DFT results

Crystal & Case & Method & Remark & Result \\
\hline
α-cristobalite SiO$_{2}$(101) with a single-silanol density of 4.9 nm⁻² & band of the torsion of OH bonded to Si (mixed with the bend of OH bonded to Si; one mode per cell) at the reacting site after the step O-HfI3* + NH3 → O-HfI2(NH2)* + HI (earlier: HfI4 binds at O-H and loses I as HI), 1.6 nm² surface cell & r2SCAN+rVV10 & not checked against measurements; the product may have lower forms & infrared intensity I$_{⊥}$ (per cell, field perpendicular to the surface plane) 30 km/mol \\
Si(100)-(2×1) surface made up of H–Si–Si–NH$_{2}$ dimers with all NH$_{2}$ groups on one side of the row & band of the antisymmetric N-H stretch of NH2 bonded to Hf and Si (one mode per cell) at the reacting site after the step N-H* + Hf(NEtMe)4 → N-Hf(NEtMe)3* + HNEtMe, 1.2 nm² surface cell & GGA-PBEsol & not checked against measurements; the product may have lower forms; rough, from few k-points & IR band intensity per simulation cell (sum over both field directions parallel to the surface) 120 km/mol \\
bare (110)-oriented Mo & band of the antisymmetric N-C stretch of CH3 bonded to N (mixed with the rock of CH3 bonded to N; one mode per cell) at the reacting site before the step NMe2* + H* → HNMe2 (earlier: HNMe2 dissociates at a bond to H), 1.1 nm² surface cell & r2SCAN+rVV10 & not checked against measurements & infrared intensity I$_{⊥}$ (per cell, field perpendicular to the surface plane) 0.0 km/mol \\
β-Si3N4(0001) with 6.0 NH2 and 6.0 NH per nm² & band of the Si-N stretch of NH2 bonded to Si (mixed with the Si-N stretch of NH2 bonded to Hf and Si; 2 modes per cell) at the reacting site before the step N-HfCl2(NH2)* + NH3 → N-HfCl(NH2)2* + HCl (earlier: HfCl4 binds at N-H and loses Cl as HCl, then NH3 replaces the grafted group's Cl with NH2, releasing HCl), 1.5 nm² cell & GGA-PBEsol & not checked against measurements; less sure, as it couples to atoms that were held; rough, from few k-points & IR band intensity per simulation cell (sum over both field directions parallel to the surface) 340 km/mol \\